[PBEsol on HSE06 geometries] monoclinic HfO2 (P21/c), silicon-tin pair (SiHf–SnHf), charge +1, spin 1/2, about C1 symmetry, nucleus: Si with 4 O at 1.64 to 1.67 Å, part of the defect, 2.84 Å from the atom with the most spin: net spin on the atom (in its Voronoi cell) = -0.003 electrons
[rev-vdW-DF2] lone O adatom on an octahedrally coordinated (1T) PtS2 monolayer (remark: not checked against measurements): adsorption energy from the free atom (negative if bound) = -4.040 eV
[harmonic transition-state theory on optB88-vdW//rev-vdW-DF2] the reaction Ni(iPr-dad)2* → Ni(CH3CH(CH3)NCHCHNC(CH3)CH3)(iPr-dad)* + H* on Al/Ni-terminated NiAl(110) precovered with 1.8 CH3CH(CH2)CH3 per nm², 1.64 nm² cell, iPr-dad: 1,4-diisopropyl-1,4-diazabutadiene (remark: the same calculation in rev-vdW-DF2 missed its lab check on clean surfaces' barriers; may be too fast, as any rise to the separated fragments isn't counted): log10 of the forward rate constant in s⁻¹ (200 °C) = 6.1, log10 of the forward rate constant in s⁻¹ (300 °C) = 7.3, log10 of the forward rate constant in s⁻¹ (400 °C) = 8.1
[r²SCAN ΔSCF on r²SCAN+rVV10 geometries] bare GaAs(110), surface As atom (bonded to 3 Ga, and to Ru of the adsorbate; 0.1 Å below the adsorbate-free surface's top heavy atom) beside intact adsorbed RuO4, coverage 0.74 per nm² (remark: its lab check passed, but had no case like this; partly dissociated, with a bond stretched by over 18%; its calibration, in a metal, may not carry over; a bond of the surface opens): core-level As 3d5/2 binding energy (from the vacuum level of the adsorbate-free surface, calibrated to one measured line) = 46.17 eV
[r²SCAN+rVV10] clean monoclinic WO3(001) surface, etch step *W + *OH + HCl(g) → *W-Cl + H2O(g) (HCl turning OH into H2O; once the site has reacted with 1 HCl), in-plane supercell area: 1.08 nm2 (remark: not checked against measurements): adsorption energy before reaction (negative if bound) = -0.69 eV, reaction energy (from the separated reactants to the separated products) = 1.53 eV, reaction energy (from the separated reactants to the adsorbed products, before desorption) = -0.77 eV
[r²SCAN+rVV10//rev-vdW-DF2] the reaction HF* → F* + H* on Si-terminated Mo3Si(110) precovered with 8.9 F per nm², 1.35 nm² cell (remark: the same calculation in rev-vdW-DF2 missed its lab check on clean surfaces' barriers; the surface itself rearranges; any barrier to entering the layer is left out): energy of the transition state relative to the gas-phase reactant = -0.14 eV
[HSE06] 3C-GaP, interstitial hydrogen (H_{i}), μ_tot(q = 0) = 1 μB, μ_tot(q = -1) = 0 μB, q = 0 in a metastable atomic configuration (remark: one charge is never the lowest (negative U)): mass-weighted displacement ΔQ between the charge states (0/-1) = 4.60 amu^½ Å, largest displacement of an atom between the charge states (0/-1) = 0.49 Å
[ωB97M-V//ωB97X-D3(BJ)] the reactant complex of the gas-phase protolysis TaI5 + (CH3)3CNH2 → Ta((CH3)3CNH)I4 + HI, singlet (remark: not checked against measurements): enthalpy at 298 K relative to the separated reactants = -112.8 kJ/mol
[PW6B95-D3(BJ)//ωB97X-D3(BJ)] gas-phase ligand exchange Cu(dmap)2 + SiH2Cl2 → CuH(dmap) + SiHCl2OCH(CH2N(CH3)2)(CH3), dmap: 1-dimethylamino-2-propoxide (remark: not checked against measurements): transition-state enthalpy at 298 K (relative to the separated reactants, doublet path, step 1 of 2) = -50.7 kJ/mol
[harmonic transition-state theory on r²SCAN+rVV10//rev-vdW-DF2] detachment of the CCHCHCHCH ring from Mo(cyclo[CCHCHCHCH])* on Mo(110), with both the ring and Mo remaining adsorbed (remark: the same calculation in rev-vdW-DF2 missed its lab check on barriers; an adsorbate's ring lies on the surface, and has nearly left its metal; the saddle has no imaginary mode on a rigid slab): log10 of the forward rate constant in s⁻¹ (200 °C) = 10.6, log10 of the forward rate constant in s⁻¹ (300 °C) = 10.9, log10 of the forward rate constant in s⁻¹ (400 °C) = 11.1
[PBEsol ΔSCF on r²SCAN geometries] cubic Sc2O3 (Ia-3), F on O's site next to Mg on Sc's site, charge 0, on the Sc site with 6 O at 2.12 Å, atom: Sc with 5 O at 2.05 to 2.15 Å and 1 F at 2.17 Å, 2.2 Å from the defect (remark: such values missed their lab check, which had only other elements): core-level Sc 2p binding-energy shift (relative to the same site in the perfect crystal) = 0.19 eV, core-level Sc 2p binding-energy shift (relative to the mean over Sc's sites in the perfect crystal) = 0.17 eV
[HSE06 on r²SCAN+rVV10 geometries] planar-constrained hexagonal h-GaN with 8.33% of the cations replaced by Mg and 8.33% by Ti, on a wurtzite-phase (0001) template at 0% epitaxial strain, single quasirandom Ga40Mg4Ti4N48 supercell (remark: not checked against measurements): energy relative to the wurtzite film = 461.1 meV per formula unit
[r²SCAN] amorphous InGaZnO4 of low density (4.75 g/cm³), In atom (neighbours O at 2.05, 2.13 and 2.16 Å; nearest metal Zn at 3.02 Å; 2.11 Å from the defect) with the most spin in its sphere at an O vacancy (charge +1; the missing O was bonded to 2 In and 1 Zn; nearest metals In at 2.1 Å, Zn at 2.4 Å, Zn at 2.8 Å, Zn at 3.7 Å and Ga at 4.0 Å) (remark: not checked against measurements; a learned potential made the glass; this method's Ga and In couplings were 30 to 70% too small in two measured radicals; the isotropic part lacks core polarization; this form is never the stable one in HSE06): isotropic ¹¹⁵In hyperfine coupling = 6941 MHz, principal ¹¹⁵In hyperfine value (smallest in size) = 6843 MHz, principal ¹¹⁵In hyperfine value (middle in size) = 6844 MHz, principal ¹¹⁵In hyperfine value (largest in size) = 7137 MHz
[r²SCAN+rVV10] 3/4-ML F-covered AlN(0001) (ML = one F per top Al) after uptake of 6.0 HF per nm², in-plane supercell area: 1.00 nm2 (remark: a rebuilt layer, which a real surface needn't reach; from a provisional projection; the polar slab has an unscreened field): mean ICOHP of the intact back bonds to F, N before the modification (surface Al bonded to 1 F of the added atoms) = -5.57 eV, mean ICOHP of the intact back bonds to F, N after the modification (surface Al bonded to 1 F of the added atoms) = -5.02 eV
[harmonic transition-state theory on rev-vdW-DF2] the reaction Al(acac)Cl* → Al(acac)* + Cl* on Al/Cu-terminated θ-CuAl2(101), acac: acetylacetonate (remark: this method missed its lab check on barriers): log10 of the forward rate constant in s⁻¹ (200 °C) = 7.3, log10 of the forward rate constant in s⁻¹ (300 °C) = 8.5, log10 of the forward rate constant in s⁻¹ (400 °C) = 9.4
[r²SCAN + one-dimensional multiphonon theory with HSE06 coupling] bixbyite In2O3, mercury substituting for indium (HgIn), on In bonded to 6 O at 2.19 Å on average, magnetization 0 μB per cell at charge +1 and 1 μB per cell at charge 0 (remark: the host also self-traps holes; such values missed their lab check badly, and real capture can be far faster): direct multiphonon capture cross-section at 300 K (hole capture at charge 0) = 1.4e-15 cm²
[HSE06 on r²SCAN geometries] non-crystalline In–Ga–Zn oxide with [In]:[Ga]:[Zn] = 3:2:1, In atom (bonded to 5 O; 3.00 Å from the defect) at interstitial H (charge -1; as H on metal; nearest metals Ga at 1.6 Å, Ga at 2.9 Å, In at 3.0 Å, Zn at 3.5 Å and Ga at 3.5 Å) (remark: such values missed their lab check, which had only other elements; a learned potential made the glass; usually not the lowest form at this charge; the sign means little, as η is near 1): quadrupole coupling C_Q of ¹¹⁵In = -218 MHz
[r²SCAN] amorphous In-Ga oxide (In:Ga = 1:1), In atom (bonded to 5 O; 3.78 Å from the defect) at interstitial H (charge -1; as H on metal; nearest metals In at 1.8 Å, In at 2.0 Å, Ga at 3.1 Å, Ga at 3.5 Å and Ga at 3.7 Å) (remark: not checked against measurements; a learned potential made the glass; usually not the lowest form at this charge; without the cell's charged background, about 0.2 eV higher per unit of positive charge; with the core hole its sign may differ): initial-state In 1s binding-energy shift (relative to its element's mean in the defect-free film) = 0.29 eV, initial-state In 1s binding-energy shift (relative to the same atom without the defect) = 0.09 eV
[transition-state theory on r²SCAN+rVV10] low-cristobalite SiO2(101) with 4.9 single silanol groups per square nanometre, reaction O-SiMe(OMe)2* + O3 → O-Si(OMe)2(OOOMe)* (oxidant's insertion; following O-H* + SiMe(OMe)3 → O-SiMe(OMe)2* + MeOH; the grafted Si is bonded to one O of the surface), 1.63 nm² simulation cell (remark: not checked against measurements; a spin crossing wasn't calculated; one determinant describes ozone poorly; other bonds change too): log10 of the rate of crossing the barrier in s⁻¹ (from the gas at 1 Torr, per free site, 100 °C) = -7.2, log10 of the rate of crossing the barrier in s⁻¹ (from the gas at 1 Torr, per free site, 200 °C) = -5.4, log10 of the rate of crossing the barrier in s⁻¹ (from the gas at 1 Torr, per free site, 300 °C) = -4.1, log10 of the rate of crossing the barrier in s⁻¹ (from the gas at 1 Torr, per free site, 400 °C) = -3.2, log10 of the rate constant of crossing the barrier in s⁻¹ (from the adsorbed state, 100 °C) = -0.4, log10 of the rate constant of crossing the barrier in s⁻¹ (from the adsorbed state, 200 °C) = 2.1
[HSE06 on r²SCAN geometries] amorphous gallium-zinc oxide (5:1 Ga:Zn), O atom (bonded to 3 Ga; to 3 Ga and 1 Zn without the defect; 3.18 Å from the defect) at interstitial H (charge -1; as a hydroxyl; nearest metals Ga at 2.4 Å, Ga at 2.5 Å, Ga at 2.6 Å, Ga at 3.1 Å and Ga at 3.2 Å) (remark: such values missed their lab check; a learned potential made the glass; metals trap two of the electrons; includes a lasting rearrangement of the glass): quadrupole coupling C_Q of ¹⁷O = 4.68 MHz
[r²SCAN on HSE06 geometries] rutile GeO2 (P42/mnm), Cd on Ge's site, charge 0, spin 1, about D2h symmetry, nucleus: O with 2 Ge at 1.84 to 1.87 Å and 1 Cd at 2.06 Å, 2.06 Å from the atom with the most spin, mean of 4 alike: quadrupole coupling eQVzz/h of ¹⁷O = 8.84 MHz, net spin on the atom (in its Voronoi cell) = 0.230 electrons
[transition-state theory on rev-vdW-DF2 with r²SCAN+rVV10's prefactor] single Ga atom adsorbed on the Cl-passivated Si(100)-2×1 surface with one Cl per dimer atom (remark: the same calculation in r2SCAN+rVV10 missed its lab check on barriers): rate per path of hopping in the easiest direction (25 °C) = 2e+06 s⁻¹, rate per path of hopping in the easiest direction (100 °C) = 2.7e+07 s⁻¹, rate per path of hopping in the easiest direction (250 °C) = 5.4e+08 s⁻¹, rate per path of hopping in the easiest direction (400 °C) = 2.8e+09 s⁻¹
[LAK on r²SCAN geometries] non-crystalline In–Ga–Zn oxide with [In]:[Ga]:[Zn] = 5:1:6, O atom (bonded to 1 In, 1 Ga and 1 Zn; 2.80 Å from the defect) at interstitial H (charge -1; as H on metal; nearest metals In at 1.8 Å, Ga at 2.2 Å, Zn at 2.6 Å, Zn at 2.7 Å and Ga at 2.9 Å) (remark: such values missed their lab check; a learned potential made the glass; usually not the lowest form at this charge; the sign means little, as η is near 1): quadrupole coupling C_Q of ¹⁷O = -4.66 MHz
[HSE06] Hf,C-codoped wurtzite Al0.67Sc0.33N with 8.33% of the cation sites occupied by Hf and 8.33% of the anion sites by C, zero stress, one Al28Sc16Hf4C4N44 special quasirandom structure (SQS) (remark: not checked against measurements): lattice constant a = 3.342 Å, lattice constant c = 4.925 Å